{"compound": "rutile TiO2/SiO2 (001) superlattice", "system": "3/3 cation-layer stacking, stress-free Amm2 structure, axes of the ideal rutile cell, a ≤ b", "method": "r²SCAN+rVV10", "remark": "this method missed its lab check; the cell is polar, so this may be a frozen ferroelectric's response; undoped rutile TiO2 comes out much too soft", "soft-mode frequency along a [cm-1]": 147, "soft-mode frequency along b [cm-1]": 147, "soft-mode frequency along c [cm-1]": 337, "soft-mode share of the ionic permittivity along a": 0.21, "soft-mode share of the ionic permittivity along b": 0.21, "soft-mode share of the ionic permittivity along c": 0.21}
{"compound": "HfO2(-111) (monoclinic, hydroxylated, terminal OH 2.3/nm², bridging OH 2.3/nm²)", "system": "band of the bend of OH bonded to Hf (one mode per cell) at the reacting site before the step OH* + CF3COOH → O2CCF3* + H2O, computational cell 1.3 nm² in area", "method": "r²SCAN+rVV10", "remark": "such values missed their lab check in r2SCAN+rVV10", "harmonic wavenumber [cm-1]": 689}
{"compound": "gaseous MnCl(CO)2⁺", "system": "cation of: dicarbonylchloromanganese", "method": "ωB97M-V//ωB97X-D3(BJ)", "ground-state spin multiplicity": 6}
{"compound": "amorphous Al2O3 with 7.2 OH per nm²", "system": "Mo(CO)6 adsorbed on a full inhibitor layer of 1-octanethiol (bound by OctSH + OH* → C8H17S* + H2O; 4.5 per nm²), 1.11 nm² cell, gas at 10 Pa", "method": "transition-state theory on ωB97M-V//r²SCAN+rVV10", "remark": "not checked against measurements; one patch of a glass that a learned potential made; the slab has a lower form; with estimated vibrations", "log10 of the equilibrium fractional coverage by the intact molecule, ignoring reactions (250 °C)": -8.3}
{"compound": "Cu on the W site at the (112)[1-10] symmetric tilt grain boundary in C11b WSi2", "system": "A = 0.82 nm² per solute", "method": "PBEsol", "remark": "not checked against measurements", "segregation energy from a substitutional site in bulk WSi2 (negative if bound) (most stable site) [eV]": -0.43}
{"compound": "Ru (0001), bare", "system": "dicarbonyl(cyclopentadienyl)(ethyl)ruthenium adsorbed on a full inhibitor layer of (dimethylamino)trimethylsilane (bound by SiMe3(NMe2) → SiC5H14N* + ½ H2; 1.9 per nm²), less one molecule per cell,, in-plane cell area 1.57 nm², pressure of the gas 10 Pa", "method": "transition-state theory on r²SCAN+rVV10", "remark": "not checked against measurements; with estimated vibrations", "log10 of the equilibrium fractional coverage by the intact molecule, ignoring reactions (250 °C)": 0.0}
{"compound": "Ni2Al3", "space_group": "P-3m1", "system": "(0001) surface, outer planes as cut: Ni/Al/Ni/Al at depths of 0.0/0.7/1.4/2.4 Å, axes: 4.0 × 4.0 × 4.9 Å", "method": "RPBE//rev-vdW-DF2", "remark": "not checked against measurements", "work function [eV]": 4.46}
{"compound": "non-crystalline In–Ga–Zn oxide with [In]:[Ga]:[Zn] = 2:3:1", "system": "Ga atom (bonded to 4 O at 1.77 to 1.86 Å), quenched, defect-free, sample ID 2", "method": "LAK on r²SCAN geometries", "remark": "such values missed their lab check; a learned potential made the glass; the sign means little, as η is near 1", "quadrupole coupling C_Q of ⁷¹Ga [MHz]": 14.2}